Calculated properties

[PBE] NbFeO4 (F-43m): ρ_calc = 2.25 g cm⁻³, cohesive energy of the solid = 6.11 eV atom⁻¹
[r2SCAN] Pt2KGe2 (I4/mmm): volume = 22.5 Å^3/atom
[r2SCAN+U] TaFeBa2O6 (Fm-3m): theoretical minimum direct band gap = 2.54 eV
[diffusion Monte Carlo on cohesion (with LDA's fixed nodes, against r2SCAN+rVV10)] ZrLi2Cl6 (R-3): DMC correction to E_coh = -0.04 eV atom⁻¹
[r2SCAN] AlTa4C3 MAX phase: ρ_calc = 12.76 g cm⁻³, energy relative to the most stable decomposition products = 2 meV/atom, total DOS at the Fermi energy = 0.35 per eV per atom [expt.: density = 13.18 g/cm³]
[r2SCAN] BaK2SiO4 (Pmn2_1): theoretical minimum direct band gap = 4.35 eV
[PBE] MnLi3As2 (Ibam): enthalpy of formation = -0.52 eV atom⁻¹
[r2SCAN+rVV10] CmSbBr6 (R3) (remark: the magnetic order is undecided): largest local moment = 6.74 μ_B, magnetization = 0.29 T, magnetic energy difference ΔE = E_other − EFM (lowest-energy other order) = 0.0 meV per magnetic atom
[r2SCAN] MgSc2C (P-3m1): ρ_calc = 2.74 g cm⁻³, energy relative to the most stable decomposition products = -6 meV/atom, cohesive energy of the solid = 4.79 eV atom⁻¹, total DOS at the Fermi energy = 0.57 per eV per atom
[r2SCAN+rVV10] AlKRb2As2 (Ibam): volume = 31.9 Å^3/atom
[PBE] Be3Ru2Pr (P6/mmm): enthalpy of formation = -0.13 eV atom⁻¹
[r2SCAN] LaSc(BO3)2 (R-3): magnetization M = 0.00 μB per atom
[r2SCANh] Zn2P2S6 (R-3): enthalpy of formation = -0.55 eV atom⁻¹
[r2SCAN+U] MoNa3Cl6 (P-31c) (remark: the magnetic order is undecided): largest local moment = 2.18 μ_B, magnetization = 0.14 T, magnetic energy difference ΔE = E_other − EFM (lowest-energy other order) = 0.0 meV per magnetic atom
[r2SCAN] Li3Tl2 (R-3m): volume = 19.6 Å^3/atom
[r2SCAN] UBaO4 (I4_1/a): ρ_calc = 7.76 g cm⁻³, cohesive energy of the solid = 6.34 eV atom⁻¹ [expt.: UBaO4 (orthorhombic, Pbcm): density = 7.56 g/cm³ (298 K)]
[r2SCAN] AlPd2Si (P2_1): bulk modulus K = 172 GPa
[r2SCAN+U+rVV10] Fe2LiBr6 (Pnnm): largest local moment = 3.99 μ_B, magnetization = 0.05 T, magnetic energy difference ΔE = E_other − EFM (lowest-energy other order) = -52 meV per magnetic atom
[r2SCAN] PbRh3Ba2 (R-3m): ρ_calc = 9.67 g cm⁻³, energy relative to the most stable decomposition products = 69 meV/atom, cohesive energy of the solid = 4.17 eV atom⁻¹, total DOS at the Fermi energy = 0.54 per eV per atom
[HSE06] AgLiRb4O4 (C2/m): volume = 18.0 Å^3/atom
[PBEsol] M-fergusonite NbPrO4: enthalpy of formation = -3.15 eV atom⁻¹
[r2SCAN] CuLi6AsS2 (P6_3/mmc): volume = 15.4 Å^3/atom
[r2SCAN+rVV10] Zn3IrCa2 (R-3m): enthalpy of formation = -0.40 eV atom⁻¹
[PBE] LaGeI (P-3m1): magnetization M = 0.00 μB per atom